Simulation summary

Crystal & System & Functional & Remark & Length of the hop over the barrier [Å] & Largest net move of an atom of the glass in the hop over the barrier [Å] & Barrier of that single hop from its shallower side (at coarser settings) [eV] & Barrier of that single hop from its deeper side (at coarser settings) [eV] \\
\hline
H-free a-SiO_xC_y with 9 at.% C (cell composition Si42C10O64) & one CH4 molecule, bottleneck of one cell, ring = 8 Si + 2 C + 6 O, d(bottleneck center–nearest atom) = 1.42 Å in the unperturbed host, guest–host d_min = 2.03 Å for H···O & r2SCAN+rVV10 & the glass is a bond-switching model & 8.4 & 0.2 & 2.88 & 4.74 \\
bridged organosilica glass (SiCOH) with 25% CH2 and 75% O bridges (simulated as Si32C16O48H32) & one Kr atom, at the limiting constriction of one cell, ringed by 8 Si, 3 C and 5 O atoms, centre 1.83 Å from the nearest atom of the unperturbed matrix, nearest contact Kr–H at 2.37 Å & r2SCAN+rVV10 & the glass is a bond-switching model & 8.7 & 0.6 & 1.07 & 1.14 \\
methylated silica glass (SiCOH) with three Si atoms per methyl group (simulation cell Si30C10O55H30) & one Kr atom, at the bottleneck of one simulation cell, centered 1.07 Å from the nearest atom of the unperturbed glass, shortest guest–host contact Kr···H 2.66 Å & r2SCAN+rVV10 & the glass is a bond-switching model & 4.4 & 1.4 & 0.14 & 0.47 \\
normal-density SiO2 continuous random network generated by bond switching & one Ar atom, diffusion bottleneck of a single cell, in an Si12O12 ring, centered 2.53 Å from the closest atom of the guest-free glass, closest contact d(Ar–O) = 2.74 Å & r2SCAN+rVV10 & the glass is a bond-switching model & 7.0 & 0.1 & 0.46 & 0.52 \\
porous OSG (SiCOH) with CH3/Si = 2/3 (Si27C18O45H54 cell) & one Kr atom, at the bottleneck of one simulation cell, centered 2.64 Å from the nearest atom of the unperturbed glass, shortest guest–host contact Kr···H 2.87 Å & r2SCAN+rVV10 & the glass is a bond-switching model; a lower path may be missing; the top is approximate, as no saddle converged & 4.0 & 0.3 & 0.03 & 0.06 \\
phosphosilicate glass with one P to eight Si (modelled as Si32P4O74) & one NO molecule, at one cell's bottleneck, in a ring of 9 Si, 1 P and 10 O atoms, centred 2.04 Å from the nearest atom of the undisturbed glass, closest contact N to O 2.55 Å & r2SCAN+rVV10 & the glass is a bond-switching model; the search can miss sites where the gas takes an electron or reacts & 3.9 & 0.5 & 0.24 & 0.88 \\
amorphous SiO2 with one OH group to six Si (modelled as Si36O75H6) & one Xe atom, at one cell's bottleneck, in a ring of 12 Si and 12 O atoms, centred 2.36 Å from the nearest atom of the undisturbed glass, closest contact Xe to O 2.89 Å & r2SCAN+rVV10 & the glass is a bond-switching model & 4.0 & 0.9 & 0.02 & 1.55 \\
amorphous Si28B6P4O75 (BPSG, 3 B : 2 P : 14 Si) & one Ne atom, at the limiting constriction of one cell, ringed by 7 Si, 1 B, 3 P and 11 O atoms, centre 2.42 Å from the nearest atom of the unperturbed matrix, nearest contact Ne–O at 2.53 Å & r2SCAN+rVV10 & the glass is a bond-switching model & 4.1 & 0.3 & 0.18 & 0.29 \\
fluorinated silicate glass (SiOF) containing 7 at.% F (Si36F8O68 cell) & one H2O molecule, in a ring of 8 Si and 8 O atoms at the bottleneck of a single cell, with a closest contact of 1.91 Å (H–F), centered 1.72 Å from the nearest atom in the unperturbed amorphous structure & r2SCAN+rVV10 & the glass is a bond-switching model & 3.4 & 1.1 & 0.19 & 0.58 \\
hydrogenated amorphous silicon carbide (SiC:H) with 42% H (modelled as Si40C44H60) & one NO molecule, at one cell's bottleneck, centred 1.54 Å from the nearest atom of the undisturbed glass, closest contact O to H 1.98 Å & r2SCAN+rVV10 & the glass is a bond-switching model; the search can miss sites where the gas takes an electron or reacts; for the intact gas, which may also react with the glass & 3.0 & 0.7 & 0.03 & 1.59 \\
hydrogenated amorphous carbon with 36 atomic percent hydrogen (simulated as C96H54) & one Ar atom, bottleneck site of one cell, centred 1.72 Å from the nearest atom of the original gas-free glass, encircled by 24 C ring atoms, nearest contact argon to hydrogen at 2.09 Å & r2SCAN+rVV10 & the glass is a bond-switching model & 4.7 & 0.4 & 1.22 & 1.79 \\